Computed values

Q: What does revM06 give for tetragonal Sr4BaTe5 (I4/mmm)?
A: The calculated minimum direct band gap is 3.775 eV.

Q: What does r²SCAN give for rhombohedral Pb4SSeTe2 (R3m) (at 3 GPa)?
A: The a-axis lattice constant is 4.379 Å, the length of lattice vector c is 42.76 Å, the theoretical density is 8.385 g/cm³, the mean nearest-neighbour distance is 3.067 Å and the mean bond length between the Pb site and its 6 nearest neighbours is 3.095 Å.

Q: What does r²SCAN give for tetragonal Li4Hf2ZnIn5 (I4/mmm)?
A: The mean atomic volume is 18.7 Å³ per atom.

Q: What does optB88-vdW give for rhombohedral BaPbTe2 (R-3m)?
A: The calculated bandgap is 1.62 eV.

Task: estimate the r²SCAN result for rhombohedral NiSnF6 (R-3) (at 10 GPa).
Answer: max. atomic spin moment ms 1.754 μ_B

Task: estimate the r2SCAN+D3(BJ) result for Ge3SeS5 (R3) (on the lattice of Pt3SeS5).
Answer: mean nearest-neighbour distance 2.437 Å and mean bond length between the Ge site and its 6 nearest neighbours 2.461 Å

Task: estimate the rVV10 result for monoclinic HfSnS2Se2 (Cm).
Answer: lowest ω_opt(Γ) (< 0 if imaginary) 43.08 1/cm

Q: What does GGA-PBEsol give for tetragonal YIn4N5 (I-4m2)?
A: The near-Fermi-level density of states (DOS, window half-width ≈ 0.2 eV) is 0.039 states/eV per atom, the Voigt–Reuss–Hill shear modulus is 42.38 GPa, the E_Hill is 114.7 GPa, the elastic stiffness constant C11 is 216.1 GPa, the elastic stiffness constant C12 is 65.21 GPa and the elastic stiffness constant C13 is 113.2 GPa.